Simulation summary

r2SCAN+rVV10 predicts that a shorted capacitor of tetragonal (P4mm) BaTiO3 (001) between Au(001) electrodes (17 cation planes thick, ending in BaO, fcc Au strained to fit the film, abrupt single-domain model, planes counted from the interface that the polarization points away from) (remark: not checked against measurements) has a mean cation Bader charge in cation plane 13 of 1.56 e, a mean cation Bader charge in cation plane 14 of 2.30 e, a mean cation Bader charge in cation plane 15 of 1.56 e, a mean cation Bader charge in cation plane 16 of 2.29 e and a mean cation Bader charge in cation plane 17 of 1.55 e.
r2SCAN+rVV10 gives ferroelectric t-BaTiO₃(001) (P4mm) between (001)-oriented vanadium plates with no voltage across them (17 cation planes thick, ending in TiO2, bcc V strained to fit the film, abrupt single-domain model, planes counted from the interface that the polarization points away from) (remark: not checked against measurements; the electrode is strained by up to 5.9%) a mean cation Bader charge in cation plane 13 of 2.29 e, a mean cation Bader charge in cation plane 14 of 1.56 e, a mean cation Bader charge in cation plane 15 of 2.27 e, a mean cation Bader charge in cation plane 16 of 1.57 e and a mean cation Bader charge in cation plane 17 of 1.83 e.
r2SCAN+rVV10 predicts that a short-circuited capacitor of tetragonal P4mm KNbO₃(001) with Ru-terminated RuAl(001) electrodes (17 cation planes thick, ending in KO, CsCl-type RuAl strained to fit the film, abrupt single-domain model, planes counted from the interface that the polarization points away from) (remark: not checked against measurements; the electrode is strained by up to 5.8%) has a mean cation Bader charge in cation plane 13 of 0.83 e, a mean cation Bader charge in cation plane 14 of 2.85 e, a mean cation Bader charge in cation plane 15 of 0.83 e, a mean cation Bader charge in cation plane 16 of 2.79 e and a mean cation Bader charge in cation plane 17 of 0.78 e.
r2SCAN+rVV10 predicts that a P4mm BaTiO₃(001) slab between two RuO₂-terminated SrRuO₃(001) electrodes held at the same potential (17 cation planes thick, ending in BaO, cubic perovskite SrRuO3 strained to fit the film, abrupt single-domain model, with Ca in place of all the outermost cations at its top interface, polarized away from the top interface, planes counted from the interface that the polarization points away from) (remark: not checked against measurements) has a mean cation Bader charge in cation plane 13 of 1.56 e, a mean cation Bader charge in cation plane 14 of 2.30 e, a mean cation Bader charge in cation plane 15 of 1.56 e, a mean cation Bader charge in cation plane 16 of 2.29 e and a mean cation Bader charge in cation plane 17 of 1.56 e.
r2SCAN+rVV10 gives a short-circuited capacitor of tetragonal P4mm BaTiO₃(001) with Ir-terminated IrAl(001) electrodes (17 cation planes thick, ending in BaO, CsCl-type IrAl strained to fit the film, abrupt single-domain model, planes counted from the interface that the polarization points away from) (remark: not checked against measurements; the electrode is strained by up to 6.2%) a mean cation Bader charge in cation plane 13 of 1.57 e, a mean cation Bader charge in cation plane 14 of 2.28 e, a mean cation Bader charge in cation plane 15 of 1.57 e, a mean cation Bader charge in cation plane 16 of 2.26 e and a mean cation Bader charge in cation plane 17 of 1.53 e.
r2SCAN+rVV10 gives ferroelectric t-PbTiO₃(001) (P4mm) between (001)-oriented platinum plates with no voltage across them (17 cation planes thick, ending in TiO2, fcc Pt strained to fit the film, abrupt single-domain model, with Sn in place of all the outermost cations at its top interface, polarized away from the top interface, planes counted from the interface that the polarization points away from) (remark: not checked against measurements) a mean cation Bader charge in cation plane 13 of 2.29 e, a mean cation Bader charge in cation plane 14 of 1.43 e, a mean cation Bader charge in cation plane 15 of 2.29 e, a mean cation Bader charge in cation plane 16 of 1.43 e and a mean cation Bader charge in cation plane 17 of 2.12 e.
r2SCAN+rVV10 gives a short-circuited capacitor of tetragonal P4mm BaTiO₃(001) with Ni-terminated NiAl(001) electrodes (17 cation planes thick, ending in BaO, CsCl-type NiAl strained to fit the film, abrupt single-domain model, planes counted from the interface that the polarization points away from) (remark: not checked against measurements) a mean cation Bader charge in cation plane 13 of 1.56 e, a mean cation Bader charge in cation plane 14 of 2.29 e, a mean cation Bader charge in cation plane 15 of 1.56 e, a mean cation Bader charge in cation plane 16 of 2.27 e and a mean cation Bader charge in cation plane 17 of 1.50 e.
r2SCAN+rVV10 gives ferroelectric t-BaTiO₃(001) (P4mm) between (001)-oriented chromium plates with no voltage across them (17 cation planes thick, ending in TiO2, bcc Cr strained to fit the film, abrupt single-domain model, planes counted from the interface that the polarization points away from) (remark: not checked against measurements) a mean cation Bader charge in cation plane 13 of 2.30 e, a mean cation Bader charge in cation plane 14 of 1.56 e, a mean cation Bader charge in cation plane 15 of 2.29 e, a mean cation Bader charge in cation plane 16 of 1.57 e and a mean cation Bader charge in cation plane 17 of 1.87 e.
r2SCAN+rVV10 gives ferroelectric t-KNbO₃(001) (P4mm) between (001)-oriented gold plates with no voltage across them (17 cation planes thick, ending in NbO2, fcc Au strained to fit the film, abrupt single-domain model, planes counted from the interface that the polarization points away from) (remark: not checked against measurements) a mean cation Bader charge in cation plane 13 of 2.83 e, a mean cation Bader charge in cation plane 14 of 0.83 e, a mean cation Bader charge in cation plane 15 of 2.84 e, a mean cation Bader charge in cation plane 16 of 0.83 e and a mean cation Bader charge in cation plane 17 of 2.77 e.
r2SCAN+rVV10 gives ferroelectric t-KNbO₃(001) (P4mm) between (001)-oriented palladium plates with no voltage across them (17 cation planes thick, ending in NbO2, fcc Pd strained to fit the film, abrupt single-domain model, planes counted from the interface that the polarization points away from) (remark: not checked against measurements) a mean cation Bader charge in cation plane 13 of 2.85 e, a mean cation Bader charge in cation plane 14 of 0.83 e, a mean cation Bader charge in cation plane 15 of 2.84 e, a mean cation Bader charge in cation plane 16 of 0.83 e and a mean cation Bader charge in cation plane 17 of 2.53 e.
r2SCAN+rVV10 gives a shorted capacitor of tetragonal (P4mm) PbTiO3 (001) between Rh(001) electrodes (17 cation planes thick, ending in TiO2, fcc Rh strained to fit the film, abrupt single-domain model, planes counted from the interface that the polarization points away from) (remark: not checked against measurements) a mean cation Bader charge in cation plane 13 of 2.30 e, a mean cation Bader charge in cation plane 14 of 1.43 e, a mean cation Bader charge in cation plane 15 of 2.29 e, a mean cation Bader charge in cation plane 16 of 1.42 e and a mean cation Bader charge in cation plane 17 of 2.02 e.
r2SCAN+rVV10 predicts that a short-circuited capacitor of tetragonal P4mm BaTiO₃(001) with Co-terminated CoAl(001) electrodes (16 cation planes thick, ending in TiO2 below and BaO above, CsCl-type CoAl strained to fit the film, abrupt single-domain model, polarized toward the top interface, planes counted from the interface that the polarization points away from) (remark: not checked against measurements) has a mean cation Bader charge in cation plane 13 of 2.30 e, a mean cation Bader charge in cation plane 14 of 1.56 e, a mean cation Bader charge in cation plane 15 of 2.26 e and a mean cation Bader charge in cation plane 16 of 1.39 e.
r2SCAN+rVV10 gives a tetragonal P4mm PbTiO₃(001) slab between two TiN(001) contacts held at the same potential (17 cation planes thick, ending in TiO2, rock-salt TiN strained to fit the film, abrupt single-domain model, planes counted from the interface that the polarization points away from) (remark: not checked against measurements; the electrode is strained by up to 8.1%) a mean cation Bader charge in cation plane 13 of 2.27 e, a mean cation Bader charge in cation plane 14 of 1.43 e, a mean cation Bader charge in cation plane 15 of 2.26 e, a mean cation Bader charge in cation plane 16 of 1.44 e and a mean cation Bader charge in cation plane 17 of 1.99 e.
r2SCAN+rVV10 predicts that a short-circuited capacitor of tetragonal P4mm KNbO₃(001) with Co-terminated CoAl(001) electrodes (17 cation planes thick, ending in NbO2, CsCl-type CoAl strained to fit the film, abrupt single-domain model, planes counted from the interface that the polarization points away from) (remark: not checked against measurements) has a mean cation Bader charge in cation plane 13 of 2.86 e, a mean cation Bader charge in cation plane 14 of 0.83 e, a mean cation Bader charge in cation plane 15 of 2.85 e, a mean cation Bader charge in cation plane 16 of 0.83 e and a mean cation Bader charge in cation plane 17 of 2.38 e.
r2SCAN+rVV10 gives a short-circuited capacitor of tetragonal P4mm KNbO₃(001) with Rh-terminated RhAl(001) electrodes (17 cation planes thick, ending in NbO2, CsCl-type RhAl strained to fit the film, abrupt single-domain model, planes counted from the interface that the polarization points away from) (remark: not checked against measurements; the electrode is strained by up to 5.6%) a mean cation Bader charge in cation plane 13 of 2.84 e, a mean cation Bader charge in cation plane 14 of 0.83 e, a mean cation Bader charge in cation plane 15 of 2.83 e, a mean cation Bader charge in cation plane 16 of 0.83 e and a mean cation Bader charge in cation plane 17 of 2.48 e.
r2SCAN+rVV10 predicts that a short-circuited capacitor of tetragonal P4mm KNbO₃(001) with Ir-terminated IrAl(001) electrodes (17 cation planes thick, ending in NbO2, CsCl-type IrAl strained to fit the film, abrupt single-domain model, planes counted from the interface that the polarization points away from) (remark: not checked against measurements; the electrode is strained by up to 6.1%) has a mean cation Bader charge in cation plane 13 of 2.85 e, a mean cation Bader charge in cation plane 14 of 0.83 e, a mean cation Bader charge in cation plane 15 of 2.83 e, a mean cation Bader charge in cation plane 16 of 0.83 e and a mean cation Bader charge in cation plane 17 of 2.47 e.